[r²SCAN with HSE06 band edges] Al1 B1 Cu2 S4 (No. 82), beryllium-for-boron substitution (remark: further charges may be stable): acceptor ionization energy (0/−) = 0.88 eV, (0/−) defect level below the bottom of the conduction band = 2.12 eV